First-principles data

Task: estimate the DFT-r2SCAN result for bulk GaAs (F-43m) in which Y substitutes for 6.25% of the Ga (N_Y = 1.4×10²¹ cm⁻³) (periodic charge-neutral doping, pristine r2SCAN lattice constants, SOC not included) (remark: not checked against measurements).
Answer: average energy of the lowest Y d-like level in the conduction band referenced to the VBM 2.38 eV, bottom edge of the lowest conduction-band Y d level, measured from the VBM 1.68 eV, lowest CB-resonant Y d band top above the valence-band top 3.04 eV, filling fraction of the lowest-lying Y d state in the conduction band 0.0 % and fraction on Y of the lowest Y d level in the conduction band 36 %